DFT results

r2SCAN meta-GGA gives an As atom occupying a Sb lattice site (site 2 of 3) in La2Pd3AuSb4 in C222 (1 in every 12 substituted) a lattice constant c of 10.37 angstrom, a mean dopant–neighbour distance over the 4 closest atoms of 2.558 angstrom and a ΔV_atom/V_atom of -1.141 %.
r2SCAN+SOC gives a Nb3WMo2(001) slab in Imma (d_slab = 20.3 Å) a DOS near EF (about ±0.2 eV) of 0.717 states/eV per atom.
r2SCAN meta-GGA gives a Cd atom occupying a Ga lattice site (11-fold site) in CoGa2 in P21/m (1 in every 24 substituted) a DOS near EF (about ±0.4 eV) of 0.401 states/eV per atom.
SCAN+rVV10 gives MgV2Cl6 in C2/m (remark: not the ground state) a largest local magnetic moment (spin contribution) of 2.654 μB.
r2SCAN meta-GGA predicts that Sc3Ni3LiZn2Al3 in Imm2 has a calculated bandgap energy of 0.00 eV.
r2SCAN meta-GGA predicts that TaV2Mn3 in P4/mmm has a lattice parameter along the a axis of 2.924 angstrom, a lattice constant c of 8.775 angstrom, a ρ_calc of 9.910 g cm⁻³, an average nearest-neighbor distance ⟨dNN⟩ of 2.516 angstrom and a shortest interatomic distance of 2.498 angstrom.
DFT (PBEsol) predicts that Cd substituting for Si (site 2 of 2) in 4H-SiC in P63mc (1 in 16) has a ΔE_sub of 5.70 eV.
DFT (PBEsol) gives a neutral Se vacancy (next to 1 Cd, 2 Mg and 1 Zn) in Mg2CdZnSe4 in Cm (32-atom cell, from the pure elements) a defect formation enthalpy ΔHf of 3.31 eV.
r2SCAN meta-GGA predicts that a Mo atom occupying a Ti lattice site (next to 4 C and 2 N) in ordered Hf0.5Ti1.5CN in P4/mmm (1 in every 12 substituted) has a DOS near EF (about ±0.4 eV) of 0.314 states/eV per atom.
DFT (PBEsol) predicts that a MgHf2C(11-20) slab in R3m (d_slab = 6.5 Å) has a γ_surf of 2.09 J/m2.
PET-OMAD-S (machine-learned potential) gives a neutral Se vacancy (site 4 of 4) in NbWS2Se2 in P3m1 (48-atom cell, from the pure elements) (remark: doubtful: it includes the strain energy of another functional's geometry) a defect formation enthalpy ΔHf of 2.57 eV.
SevenNet-l3i5 (machine-learned potential) predicts that Ag2Au3In in C2 has a vt (polycrystal) of 0.894 km/s and a Debye temperature from elastic wave velocities of 114.2 K.